DFT results

| Crystal | Space group | Case | Functional | Remark | Result |
|---|---|---|---|---|---|
| rutile SnO$_{2}$ | P4$_{2}$/mnm, #136 | Cl in an interstitial position | HSE06 hybrid DFT | a lower state may be missing; the host's gap may be too narrow; this method missed its lab check | transition level (+1/+3) above E$_{v}$ 0.88 eV; transition level (+1/+3) below E$_{c}$ 1.99 eV; transition level (−1/+1) above E$_{v}$ 2.50 eV; transition level (−1/+1) below E$_{c}$ 0.37 eV |
| gas-phase reaction AsCl2I → AsCl2 + I | - | - | PBE0-D3(BJ) | - | length of the As-I bond to the dissociating ligand before dissociation 2.548 Å; total Wiberg-Mayer bond index to the leaving ligand 1.00; relaxed force constant (1/compliance constant) of the scissile bond 153 N/m; total Bader charge of the departing ligand in the reactant complex -0.21 e; electronic bond dissociation energy without fragment relaxation 223 kJ mol⁻¹ |
| the reaction Rh(CH2CHCH2)3* → Rh(CH2CHCH2)2* + CH2CHCH2* on Rh(111) precovered with 12.7 H per nm² | - | 1.57 nm² cell | optB88-vdW//rev-vdW-DF2 | the same calculation in rev-vdW-DF2 missed its lab check on clean surfaces' barriers; the clean surface was searched harder than the layer; DFT didn't follow the whole path; the clean surface's value is doubtful | TS energy shift, covered minus clean surface, gas-referenced -0.09 eV |
| an intermediate of the gas-phase silylation Rh(C2H4)2(acac) + Si2H6 → Rh(C2H4)2(SiH3) + SiH3OC(CH3)(CHC(CH3)(O)) | - | singlet, whose only reacting bonds are the old Rh-O and the new Rh-Si; acac: acetylacetonate | ωB97M-V//ωB97X-D3(BJ) | not checked against measurements | enthalpy minus the summed enthalpies of the isolated reactants, all at 298 K -58.4 kJ mol⁻¹ |